r2SCAN+rVV10 run on Cu(111) under a methylated silica monolayer that faces it with 4 metal-bound oxygens per Si8O12 cell, low-k insulator, modelled (remark: not checked against measurements; an idealized interface) finished: energy gained as the hydroxylated monolayer bonds to the metal and releases H2 (positive if favorable) = 0.386 J/m²
rev-vdW-DF2 run on Ru(0001) under a methylated silica monolayer that faces it with 2 metal-bound oxygens and 2 hydroxyl groups per Si8O12 cell, low-k insulator, modelled (remark: not checked against measurements; an idealized interface) finished: energy gained as the hydroxylated monolayer bonds to the metal and releases H2 (positive if favorable) = 0.422 J/m²